PBE gives hexagonal Nb$_{3}$PRe$_{3}$Si$_{2}$ (P$\bar{6}$2m, #189) a net magnetic moment of 0.0 μB per atom. r²SCAN predicts that Cu3GaS4 (I-42m) has a net magnetic moment of 0.0 μB per atom. PBEsol predicts that rhombohedral CN$_{3}$Zr$_{4}$ (R$\bar{3}$m, #166) has a net magnetic moment of 0.0 μB per atom. PBE predicts that MgSbAsO6 (P312) has a net magnetic moment of 0.0 μB per atom.